{"formula": "Al₃FeSc₃Si₂", "sg": "P6̄2m", "xc": "r²SCAN", "mean Bader charge on scandium atoms [e]": 1.50, "mean Bader charge on iron atoms [e]": -3.09, "mean Bader charge on aluminum atoms [e]": 1.19, "mean Bader charge on silicon atoms [e]": -2.49}
{"formula": "Ti₃K₄S₁₄", "sg": "C2/c", "xc": "r²SCAN", "mean Bader charge on potassium atoms [e]": 0.85, "mean Bader charge on titanium atoms [e]": 1.79, "mean Bader charge on sulfur atoms [e]": -0.63}